Calculated properties

| Crystal | Case | Theory | Remark | Result |
|---|---|---|---|---|
| clean (110) surface of tungsten | reaction Hf(NMe2)4 → C8H23HfN4* + H* (by C-H scission; Hf(NMe2)4 = tetrakis(dimethylamido)hafnium) at a full inhibitor layer of methanethiol (bound by MeSH → CH3S* + ½ H2; 8.1 per nm²), less one molecule per cell,, 1.48 nm² cell | optB88-vdW//r2SCAN+rVV10 | not checked against measurements; a product has no bond to the surface, and might desorb; the reference layer relaxed to a lower form | reaction energy from the separated reactants to the adsorbed products 0.06 eV |
| Ir(CH₂CHCHCH₂)* + O* → Ir(CH₂CHCCH₂)* + OH* on Ir(111) | - | r2SCAN+rVV10//rev-vdW-DF2 | this method puts whole depositions too far uphill | ΔE of reaction with adsorbates at infinite separation 0.37 eV |
| surface reaction Ti(CH₂)Cl₃_ads → TiCl₃_ads + CH₂_ads on C54 TiSi₂(111), Si termination | - | optB88-vdW//rev-vdW-DF2 | this method puts whole depositions too far uphill | ΔE of reaction with adsorbates at infinite separation -0.09 eV |
| MoCl₅* + Si* → MoCl₄* + SiCl* on Mo(110) | - | rev-vdW-DF2 | this method puts whole depositions too far uphill | ΔE of reaction with adsorbates at infinite separation -0.49 eV |
| amorphous SiO2 with 4.1 OH per nm² | reaction O-[C4H12NSi]* + HfCp2Cl2 → O-Hf(C5H5)2Cl* + [C4H12NSi]Cl (HfCp2Cl2 = dichlorobis(cyclopentadienyl)hafnium) at a full inhibitor layer of bis(dimethylamino)dimethylsilane (bound by SiMe2(NMe2)2 + H* → SiC4H12N* + C2H7N; 2.1 per nm²), 1.45 nm² cell | ωB97M-V//r2SCAN+rVV10 | not checked against measurements; one patch of a glass that a learned potential made; the slab has a lower form | reaction energy from the separated reactants to the adsorbed products 0.74 eV; energy of the separated products relative to the separated reactants 0.28 eV |
| splitting of HCOOH* into co-products HCO* and OH* on the (0001) face of ruthenium | - | rev-vdW-DF2 | not checked against measurements | ΔE of reaction with adsorbates at infinite separation -0.51 eV |
| (0001) face of 4H-SiC with one hydrogen atom bonded to every surface silicon atom | etch step (*C)3SiH + F2(g) → (*C)2SiHF + *CF (F2 breaking the Si-C back bond), 0.98 nm² cell | HSE06-D3(BJ)//r2SCAN+rVV10 | not checked against measurements; a ligand bridges two atoms, which the equation doesn't show; on the hexagonally stacked one of this polytype's two terraces | E(product) − E(separated reactants) -1.98 eV |
| the reaction Rh(C2H4)2(acac)* + O* → Rh(C2H4)2* + CH3C(O)2CHC(CH3)O* on Rh(211) | acac: acetylacetonate | RPBE//rev-vdW-DF2 | this method puts whole depositions too far uphill; a pose with a barely broken bond is lower | ΔE of reaction with adsorbates at infinite separation -0.01 eV |